Computed values

Calculations on an O atom (bonded to 1 In and 2 Ga; 2.54 Å from the defect) at an O vacancy with one H 3.3 Å away (charge -1; as H on metal; the missing O was bonded to 1 In and 2 Ga; the metals nearest to the vacant site are In at 1.5 Å, Ga at 1.7 Å, Ga at 2.7 Å, Ga at 3.5 Å and In at 3.7 Å) in non-crystalline In-Ga oxide of metal composition In:Ga = 1:1 with r2SCAN (remark: not checked against measurements; a learned potential made the glass; metals trap two of the electrons, and in HSE06 such forms are almost never as stable as charge +1; without the cell's charged background, about 0.2 eV higher per unit of positive charge; with the core hole its sign may differ) yield an initial-state O 1s binding-energy shift (relative to its element's mean in the defect-free film) of 0.03 eV and an initial-state O 1s binding-energy shift (relative to the same atom without the defect) of 0.05 eV.
With r2SCAN, we obtain for an O atom (bonded to 2 Ga and 2 Zn; 3.28 Å from the defect) at interstitial H (charge +1; as a hydroxyl; nearest metals Ga at 2.4 Å, Zn at 2.5 Å, Ga at 2.5 Å, Ga at 2.6 Å and Zn at 3.3 Å) in non-crystalline Ga-Zn oxide of metal composition Ga:Zn = 2:1 (remark: not checked against measurements; a learned potential made the glass; without the cell's charged background, about 0.2 eV higher per unit of positive charge; with the core hole its sign may differ) an initial-state O 1s binding-energy shift (relative to its element's mean in the defect-free film) of -0.07 eV and an initial-state O 1s binding-energy shift (relative to the same atom without the defect) of 0.08 eV.